With r²SCAN+rVV10, we obtain for monoclinic K2Cr2GeSe6 (#12) a mean Bader atomic volume of potassium of 22.0 Å^3, a mean Bader atomic volume of chromium of 10.7 Å^3, a mean Bader atomic volume of germanium of 13.0 Å^3 and a mean Bader atomic volume of selenium of 31.8 Å^3.